Simulation summary

the acid dissociation [Sn(OH)4(H2O)2] ⇌ [Sn(OH)5(H2O)]⁻ + H⁺ in water was studied in r²SCAN-D4/SMD//B3LYP-D4 with no outer waters and a literature proton hydration energy (remark: the same calculation in ωB97M-V/SMD missed its lab check; the method's mean absolute error on like measurements is 4.0 log units), where its acid dissociation constant (pKa) at 25 °C equals 6.2.
[Mn(OH)(H2O)5]2+ = [Mn(OH)2(H2O)4]+ + H+ (aqueous) was studied in r²SCAN-D4/SMD//B3LYP-D4 with 12 explicit outer waters (remark: the same calculation in ωB97M-V/SMD missed its lab check; the method's mean absolute error on like measurements is 2.6 log units; a structure keeps a stray imaginary mode), where its acid dissociation constant (pKa) at 25 °C equals 1.4.
Within ωB97M-V/SMD//B3LYP-D4 with no outer waters and a literature proton hydration energy, the aqueous equilibrium [In(C2H3O2)(H2O)5]²⁺ ⇌ [In(C2H3O2)(OH)(H2O)4]⁺ + H⁺ (ligand, in any protonation state: acetate) (remark: this method missed its lab check; the method's mean absolute error on like measurements is 4.1 log units) is found to have an acid dissociation constant (pKa) at 25 °C of 0.1 and a ΔG°_rxn(25 °C) of 0.4 kJ mol⁻¹.
the aqueous equilibrium [Cr(H2O)6]²⁺ ⇌ [Cr(OH)(H2O)4]⁺ + H2O + H⁺ was studied in r²SCAN-D4/SMD//B3LYP-D4 with 12 explicit outer waters (remark: the same calculation in ωB97M-V/SMD missed its lab check; the method's mean absolute error on like measurements is 2.6 log units), where its acid dissociation constant (pKa) at 25 °C equals 2.6.
the aqueous equilibrium C6H7NO6²⁻ ⇌ C6H6NO6³⁻ + H⁺ (ligand, in any protonation state: nitrilotriacetate) was studied in LC-ωPBE-D3(BJ)/SMD//B3LYP-D4 with no outer waters and a literature proton hydration energy (remark: the same calculation in ωB97M-V/SMD missed its lab check; the method's mean absolute error on like measurements is 3.8 log units), where its acid dissociation constant (pKa) at 25 °C equals 18.2.
Within PBE0-D3(BJ)/SMD//B3LYP-D4 with 12 explicit outer waters, the aqueous-phase reaction MoO2Cl(OH)(H2O)2 → MoO3Cl⁻ + 2 H2O + H⁺ (remark: the same calculation in ωB97M-V/SMD missed its lab check; the method's mean absolute error on like measurements is 2.2 log units) is found to have an acid dissociation constant (pKa) at 25 °C of 1.5.
Within ωB97M-V/SMD//B3LYP-D4 with 12 explicit outer waters, the acid dissociation [SnF2(OH)2(H2O)2] ⇌ [SnF2(OH)3(H2O)]⁻ + H⁺ in water (remark: this method missed its lab check; the method's mean absolute error on like measurements is 1.6 log units) is found to have an acid dissociation constant (pKa) at 25 °C of 4.8 and a ΔG°_rxn(25 °C) of 27.4 kJ mol⁻¹.
Within r²SCAN-D4/SMD//B3LYP-D4 with no outer waters and a literature proton hydration energy, the acid dissociation [ZrF(OH)(H2O)6]²⁺ ⇌ [ZrF(OH)2(H2O)4]⁺ + H2O + H⁺ in water (remark: the same calculation in ωB97M-V/SMD missed its lab check; the method's mean absolute error on like measurements is 4.0 log units) is found to have an acid dissociation constant (pKa) at 25 °C of -1.9.